Computed values

In$_{8}$Tl$_{3}$AuCs$_{8}$ (R$\bar{3}$c, #167) was studied in r2SCAN meta-GGA, where its electronic permittivity by r2SCAN equals 9.55.